DFT results

## amorphous Si<sub>3</sub>N<sub>4</sub> with 4.3×10¹⁴ cm⁻² NH<sub>2</sub> and 4.3×10¹⁴ cm⁻² NH, reaction [C4H7O2]* + HfCp(NMe2)3 → NMe2* + [C4H7O2]Hf(C5H5)(NMe2)2 (HfCp(NMe2)3 = (cyclopentadienyl)tris(dimethylamido)hafnium) at a full inhibitor layer of butanoic acid (bound by nPrCOOH + NH2* → C4H7O2* + NH3; 4.3 per nm²), less one molecule per cell,, A = 1.16 nm², P = 10 Pa
transition-state theory on r²SCAN+rVV10 results
remark: not checked against measurements; a higher saddle may lie on the way; an unconfirmed saddle; its edge-sharing tetrahedra may be unusually reactive; one patch of a glass that a learned potential made; the slab has a lower form; with estimated vibrations
log10 of the prefactor of the reaction from the adsorbed state in s⁻¹ (250 °C): 11.0

## amorphous InGaZnO4 (cooled at 270 K/ps), O atom (bonded to 4 In; to 3 In without the defect; 3.07 Å from the defect) at an O vacancy holding one H (charge +1; as H on metal; the missing O was bonded to 1 In, 1 Ga and 2 Zn; nearest metals Zn at 1.6 Å, In at 2.2 Å, Zn at 2.6 Å, Ga at 3.1 Å and In at 3.4 Å)
DFT-r2SCAN results
remark: not checked against measurements; a learned potential made the glass; includes a lasting rearrangement of the glass; without the cell's charged background, about 0.2 eV higher per unit of positive charge; with the core hole its sign may differ
initial-state O 1s binding-energy shift (relative to its element's mean in the defect-free film): 0.23 eV
initial-state O 1s binding-energy shift (relative to the same atom without the defect): 0.34 eV

## β-Ga<sub>2</sub>O<sub>3</sub> [No. 12], selenium incorporated on the oxygen sublattice, Wyckoff position 4i, 3-fold coordinated by Ga at 1.91 Å on average, Δμ<sub>i</sub> = 0 for all elements (elemental references)
r²SCAN with HSE06 band edges results
remark: not checked against measurements
formation energy with Fermi level in mid gap: 4.42 eV
most stable charge with Fermi level in mid gap: 0.00 e

## dried a-SiO<sub>2</sub> with strained, exposed Si atoms and 1.4 free OH groups per nm², C atom (in C6H15O3Si; bonded to 3 H and C; one of 3 alike) of reacted Si(OEt)4 (split into C6H15O3Si (on O) and C2H5O (on Si)), 0.69 nm⁻² coverage
r²SCAN on r²SCAN+rVV10 geometries results
remark: one small patch, and a learned potential made the glass; the surface is metastable, as it has a lower form; other products may be lower
Bader charge of C (ground state): 0.11 e
Bader charge of C (with the core hole, counting its charge): -1.13 e
adsorbate's gain of Bader electrons with the core hole (which overstates the charge transfer): 0.06
range of the initial-state C 1s shifts over the like atoms (highest less lowest): 0.29 eV

## gas-phase dissociative ionization e⁻ + Zr(MeCp)Me → ZrMe + MeCp⁺ + 2 e⁻
ωB97M-V//ωB97X-D3(BJ) results
remark: not checked against measurements; a ground state's spin is unsure
thermochemical threshold energy at 0 K: 12.43 eV

## hexagonal Ru [No. 194], pair of carbon interstitials, supercell of 96 sites, d(C–C) = 2.75 Å, 2 host neighbors in common, CN(C–Ru) = 6 each
RPBE on rescaled r²SCAN geometries results
remark: not checked against measurements; may not be converged with the cell's size
binding energy (positive if they attract): -0.304 eV

## organosilicate glass (SiCOH) with one methyl group to each Si (modelled as Si22C22O33H66), one H2O molecule, at one cell's lowest site, centred 2.72 Å from the nearest atom of the undisturbed glass, closest contact H to O 2.14 Å
r²SCAN+rVV10 results
remark: not checked against measurements; the glass is a bond-switching model
solution energy (from the free gas, negative if bound): -0.56 eV
zero-point correction to the solution energy: 0.07 eV

## Ga–As oxidation by H<sub>2</sub>O<sub>2</sub>(aq) in GaAs modeled as the GaCl<sub>2</sub>(H<sub>2</sub>O)-AsH<sub>2</sub> cluster, 3 more waters included explicitly, 1 mol dm⁻³ etchant, oxidation proceeds stepwise
ωB97M-V/SMD//B3LYP-D4 results
remark: this method missed its lab check; includes the metal's uptake of water; the metal may hold too few waters
Gibbs energy of the reactant complex relative to the separated reactants (25 °C): 12.3 kJ/mol
Gibbs energy of the intermediate relative to the separated reactants (with the bond whole and no new group other than water on the metal after the oxidant has split, 25 °C): -268.7 kJ/mol
Gibbs energy of the product complex relative to the separated reactants (25 °C): -310.0 kJ/mol

## splitting of CH<sub>3</sub>C(CH)NC(CH<sub>3</sub>)N* into CH<sub>3</sub>C(CH)N* + CH<sub>3</sub>CN* on the mixed aluminum/nickel-terminated NiAl(110) surface
r²SCAN+rVV10//rev-vdW-DF2 results
remark: the same calculation in rev-vdW-DF2 missed its lab check
activation barrier from the adsorbed reactant: 1.37 eV

## Mg-doped tetragonal (P42/nmc) HfO<sub>2</sub> with Mg on 3.12% of cation sites and compensating vacancies on 1.56% of O sites, on a (111) polar-phase template at 0% epitaxial strain, in its own energetically favored orientation, one Hf<sub>31</sub>MgO<sub>63</sub> quasirandom configuration
DFT-PBEsol results
remark: not checked against measurements; the tetragonal cell is distorted, and is tetragonal only on average
shortest edge of the pseudocubic cell: 5.045 Å
middle edge of the pseudocubic cell: 5.089 Å
longest edge of the pseudocubic cell: 5.148 Å

## clean Si(001)-(2×1), reaction SiH3CH3(g) → SiH2CH3* + H* (dissociative adsorption) at facing atoms of two dimer rows (bare Si and bare Si), 2.36 nm² surface cell
transition-state theory on r²SCAN+rVV10 results
remark: this method missed its lab check on barriers; a lower path may exist; a state with two lone dangling bonds may have a lower, spin-polarized form
log10 of the rate constant of crossing the barrier in s⁻¹ (from the adsorbed state, 1000 °C): 11.9

## N<sub>2</sub>H<sub>4</sub> on a (2×1)-O overlayer at threefold hollows on Mo(110), θ_O = 1/2 ML, not dissociated, surface concentration 0.89E14 cm-2
RPBE results
shortest bond from adsorbate N to surface Mo: 2.37 Å

## gas-phase reaction W(vinyl)F5 → WF5 + vinyl
PBE0-D3(BJ) results
remark: not checked against measurements
bond dissociation enthalpy at 298 K: 230.8 kJ/mol
reaction entropy at 298 K and 1 bar: 188 J/(mol K)

## ordinary oxygen site in the vicinity of the interface of amorphous Al<sub>2</sub>O<sub>3</sub> on amorphous InGaZn<sub>4</sub>O<sub>7</sub>, 1.9 Å into the amorphous Al2O3 from interface 1, total charge +1, reaction: O-H → H on another O, sought towards the channel's middle
HISS results
remark: one path at one site in one model; not checked against measurements
forward barrier: 1.77 eV

## H loss from Si<sub>2</sub>H<sub>6</sub>* to form SiH<sub>3</sub>SiH<sub>2</sub>* and H* on the Si-terminated (112) facet of tetragonal-phase MoSi<sub>2</sub> already carrying 16.9 Si adatoms per nm², surface cell area 1.24 nm²
rev-vdW-DF2 results
remark: not checked against measurements; the surface itself rearranges; the layer rearranges into a lower form than its reference; the layer has a lower arrangement that the search missed
reaction energy (each species adsorbed separately): -1.33 eV

## monoclinic HfO<sub>2</sub> [No. 14], sulfur–vacancy pair moving on the oxygen sublattice, path: the lowest for long-range travel within one plane, charge +2
DFT-r2SCAN results
remark: a rival form or path lies close; not checked against measurements
migration volume (positive if pressure raises the barrier): 3.2 Å³
slope of the migration barrier with tensile biaxial strain in the (001) plane: -8 meV/%
slope of the migration barrier with tensile strain under uniaxial stress along [100]: 44 meV/%